Simulation summary

gaseous AsMe2(OSiMe3), name: dimethyl(trimethylsiloxy)arsine / PBE0-D3(BJ)//ωB97X-D3(BJ) (remark: not checked against measurements; the ion is at best metastable) / adiabatic electron affinity (the anion is in loosely held pieces): -0.29 eV / anion vertical detachment energy (the anion is in loosely held pieces): 1.91 eV